crystal; symmetry; system; theory; result; experiment
Mg2N2Zr; P-3m1, trigonal; -1% [0001] uniaxial strain; GGA-PBEsol; volume 13 Å³/atom; -
CoNi2Pd; R3m, rhombohedral; (0001) in-plane biaxial strain of +1.2%; HSE; "density of states within about 0.2 eV of the Fermi level 0.311 states/eV per atom; spin polarisation near the Fermi level -24.07 %; largest spin moment on one atom 2.237 μB; energy relative to the unstrained cell 18.24 meV/atom; mean in-plane stress, positive in tension 7.284 GPa"; -
AgHfZn; P4/nmm, tetragonal; -; GGA-PBEsol; "resistivity times mean free path, ρλ (in the basal plane) 12.70 10⁻¹⁶ Ω m²; resistivity times mean free path, ρλ (along c) 14.88 10⁻¹⁶ Ω m²; Poisson's ratio (Hill average) 0.336; longitudinal speed of sound in a polycrystal 3.940 km/s; transverse speed of sound in a polycrystal 1.957 km/s; elastic Debye temperature 252.8 K"; -
AgInMnSe3; P1, triclinic; -; PET-OMat-S (machine-learned potential); volume 28 Å³/atom; -
AlGaS4Zn; I-4, tetragonal; -; SevenNet-0 (machine-learned potential); volume 22 Å³/atom; -
PtRuScZr; F-43m, cubic; -; GGA-PBEsol; formation energy -0.8 eV/atom; -
Ga2Mg; R-3m, rhombohedral; -; r²SCAN; formation energy 0.0 eV/atom; Ga2Mg (phase not stated): formation enthalpy = -34.2 kJ/mol (referred to solid Mg and solid Ga)
ZnZrF6; R-3; -; r²SCAN; formation energy -3.5 eV/atom; -